Crystal  Symmetry  Functional  Remark  Result
Cd₆S₂SeTe₃  P3m1  r²SCAN+D3(BJ)  -  hole effective mass (harmonic mean over directions) 0.267 mₑ
Ag₂HgCl₃I  P1  r²SCAN  -  hole effective mass (harmonic mean over directions) 1.114 mₑ
NSe2O  P-1  rVV10  doubtful  hole effective mass (harmonic mean over directions) 1.898 mₑ
MgCdZnTe3  P1  r²SCAN  -  hole effective mass (harmonic mean over directions) 0.301 mₑ; Hill shear modulus 16.67 GPa; E_Hill 44.18 GPa; Poisson's ratio ν_H in the Hill approximation 0.325; polycrystalline longitudinal sound velocity 3.586 km s⁻¹
TlGa3Al2N6  P3m1  r²SCAN  -  hole effective mass (harmonic mean over directions) 0.542 mₑ
Ge₂AlGa₃O₈  P1  PBEsol  doubtful  hole effective mass (harmonic mean over directions) 2.089 mₑ
Ge₄SnSSe₄  R3m  r²SCAN  doubtful: it relaxed to a cell whose proportions differ from the given one's by over 8%  hole effective mass (harmonic mean over directions) 0.321 mₑ
NaCaInF₆  P3  r²SCAN  doubtful  hole effective mass (harmonic mean over directions) 6.139 mₑ
NaRa₂O₆I  Fm3̄m  r²SCAN+D3(BJ)  doubtful  hole effective mass (harmonic mean over directions) 2.460 mₑ
SrLaAgSe₃  C2/m  PBEsol  -  hole effective mass (harmonic mean over directions) 0.326 mₑ; Hill shear modulus 23.16 GPa; E_Hill 60.01 GPa; Poisson's ratio ν_H in the Hill approximation 0.296; polycrystalline longitudinal sound velocity 3.688 km s⁻¹; polycrystalline transverse sound velocity 1.986 km s⁻¹
CsRbAg₂BrCl₃  Cm  PBEsol+U  -  hole effective mass (harmonic mean over directions) 1.851 mₑ
Cs₃RbCu₂P₂  Pm  r²SCAN  -  hole effective mass (harmonic mean over directions) 1.028 mₑ
K₃H₂F  P3̄m1  TASK  doubtful  hole effective mass (harmonic mean over directions) 3.711 mₑ
SnHfSi₂O₈  C2/m  v2-sregTM  -  hole effective mass (harmonic mean over directions) 1.516 mₑ
Na₂LaYSe₄  P2/m  LDA (VWN)  -  hole effective mass (harmonic mean over directions) 0.511 mₑ
Cs2ThCl4Br2  C2/m  r²SCAN+D3(BJ)+SOC  doubtful  hole effective mass (harmonic mean over directions) 3.678 mₑ
CuAl2Se3Br  Cm  r²SCAN  doubtful  hole effective mass (harmonic mean over directions) 1.030 mₑ
Sc₂SiGeSe₆  R3  mTASK  -  hole effective mass (harmonic mean over directions) 2.296 mₑ
Li₂HfBr₆  P3̄1m  r²SCAN+D3(BJ)  -  hole effective mass (harmonic mean over directions) 1.054 mₑ
HgCd2S2Se  I-4m2  GLLB-SC  -  hole effective mass (harmonic mean over directions) 0.228 mₑ
Cu₂C₄N₂H₄IBr  P1  PBEsol+D3  doubtful  hole effective mass (harmonic mean over directions) 0.956 mₑ
Rb₂AgF₃  Immm  r²SCAN+SOC  doubtful  hole effective mass (harmonic mean over directions) 5.532 mₑ
Y₂Sc₂InN₅  Immm  r²SCAN  -  hole effective mass (harmonic mean over directions) 0.443 mₑ
LiKSO₄  I4̄  r²SCAN+D3(BJ)  doubtful  hole effective mass (harmonic mean over directions) 7.038 mₑ
ZnHgTeSe  Cm  mTASK  -  hole effective mass (harmonic mean over directions) 0.185 mₑ
ReAlSn  P4/nmm  LAK  -  hole effective mass (harmonic mean over directions) 0.469 mₑ
Al₂Ti₄O₁₁  P1̄  rVV10  -  hole effective mass (harmonic mean over directions) 4.160 mₑ; Hill shear modulus 27.22 GPa; E_Hill 67.52 GPa; Poisson's ratio ν_H in the Hill approximation 0.240
Ca2CdO3  Immm  PBEsol  -  hole effective mass (harmonic mean over directions) 1.085 mₑ; Hill shear modulus 66.09 GPa; E_Hill 168.2 GPa; Poisson's ratio ν_H in the Hill approximation 0.273; polycrystalline longitudinal sound velocity 6.503 km s⁻¹
CdZn₃Se₃Te  R3m  PBEsol  -  hole effective mass (harmonic mean over directions) 0.197 mₑ
SrBeAsH  P3m1  HLE16  -  hole effective mass (harmonic mean over directions) 1.481 mₑ
BaZrV2O8  P-3m1  r²SCAN+rVV10  doubtful  hole effective mass (harmonic mean over directions) 2.091 mₑ
GaPO₂Se₂  P1  r²SCAN+D3(BJ)-ATM  -  hole effective mass (harmonic mean over directions) 1.003 mₑ